Calculated properties

According to PBE+D3(BJ), BiLiO₂ (P4mm, #99) (+4.5% (100) biaxial strain, out-of-plane dimension fixed) has a mean distance to the nearest neighbour of 2.082 Å, a shortest distance from Li to its first shell of neighbours of 2.004 Å and a longest distance from Li to its first shell of neighbours of 2.068 Å. According to DFT (PBEsol), Cd₂MgO₄Zn (Cm, #8) ([100] axis strained by -2.25%, remaining dimensions unchanged) has a mean distance to the nearest neighbour of 2.003 Å, a shortest distance from Mg to its first shell of neighbours of 1.931 Å and a longest distance from Mg to its first shell of neighbours of 2.027 Å. At the PBE+D3(BJ) level, F₈PbSnSr₂ (P4mm, #99) (same cell size and shape as Ba₂PbSnF₈) shows a mean distance to the nearest neighbour of 2.320 Å and a mean distance from the Sr site to its first shell of neighbours of 2.792 Å. According to DFT (PBEsol), ScCdInO4 (R3m) (-3% biaxial strain in the (11-20) plane, other dimensions held) has a mean distance to the nearest neighbour of 2.063 Å, a shortest distance from O to its first shell of neighbours of 2.010 Å and a longest distance from O to its first shell of neighbours of 2.235 Å. At the DFT (PBEsol) level, a 2D slab of SSeW shows a mean distance to the nearest neighbour of 2.443 Å, a height between the outermost atoms of 3.243 Å, a lattice constant a of 3.208 Å and a mean distance from the W site to its 6 nearest neighbours of 2.463 Å. According to DFT (PBE), C54 TiSi2 (Fddd) (+1.5% biaxial strain in the (001) plane, other dimensions held) has a mean distance to the nearest neighbour of 2.556 Å, a shortest distance from Si to its first shell of neighbours of 2.548 Å and a longest distance from Si to its first shell of neighbours of 2.844 Å. According to DFT (PBEsol), GaRu (Pm3̄m, #221) (same cell size and shape as RuSi) has a mean distance to the nearest neighbour of 2.521 Å and a mean distance from the Ga site to its 8 nearest neighbours of 2.521 Å. According to DFT (PBEsol), Fe₂O₆PbTi (R3, #146) (+1% (0001) biaxial strain, out-of-plane dimension fixed) has a mean distance to the nearest neighbour of 1.998 Å, a shortest distance from Fe to its first shell of neighbours of 1.931 Å and a longest distance from Fe to its first shell of neighbours of 2.158 Å. According to DFT (PBEsol), CaO₆PbTi₂ (R3m, #160) (-3% (0001) biaxial strain, out-of-plane dimension fixed) has a mean distance to the nearest neighbour of 1.985 Å, a shortest distance from O to its first shell of neighbours of 1.853 Å and a longest distance from O to its first shell of neighbours of 1.988 Å. At the PBE+D3(BJ) level, Bi4S3Te3 (R3m) (+1% biaxial strain in the (0001) plane, other dimensions held) shows a mean distance to the nearest neighbour of 2.965 Å, a shortest distance from S to its first shell of neighbours of 2.785 Å and a longest distance from S to its first shell of neighbours of 3.018 Å. According to DFT (PBE), a 2D slab of germanium selenide (strained -1% along both in-plane axes) has a mean distance to the nearest neighbour of 2.552 Å, a height between the outermost atoms of 1.461 Å, a shortest distance from Ge to its first shell of neighbours of 2.552 Å and a longest distance from Ge to its first shell of neighbours of 2.552 Å. At the DFT (PBEsol) level, scandium oxide (Fdd2, #43) (same cell size and shape as Au₂O₃) shows a mean distance to the nearest neighbour of 2.037 Å and a mean distance from the Sc site to its 4 nearest neighbours of 2.119 Å. According to DFT (PBE), Al₂GaIn₃O₉ (P3̄m1, #164) (same cell size and shape as La₃Al₂GaO₉) has a mean distance to the nearest neighbour of 1.996 Å and a mean distance from the In site to its 12 nearest neighbours of 2.708 Å. At the DFT-LDA level, a 2D slab of Ge₂S₂SeTe (strained -0.8% along both in-plane axes) shows a mean distance to the nearest neighbour of 2.446 Å, a height between the outermost atoms of 3.298 Å, a shortest distance from Ge to its first shell of neighbours of 2.343 Å and a longest distance from Ge to its first shell of neighbours of 2.722 Å. At the r2SCAN meta-GGA level, HfPtSi₂ (Pmc2₁, #26) (-3.6% (010) biaxial strain, out-of-plane dimension fixed) shows a mean distance to the nearest neighbour of 2.497 Å, a shortest distance from Pt to its first shell of neighbours of 2.418 Å and a longest distance from Pt to its first shell of neighbours of 2.552 Å. At the DFT (PBEsol) level, CrHfMo₂ (P2/m, #10) (sheared by +1.12% between the [010] and [100] axes) shows a mean distance to the nearest neighbour of 2.641 Å, a shortest distance from Mo to its first shell of neighbours of 2.623 Å and a longest distance from Mo to its first shell of neighbours of 3.289 Å.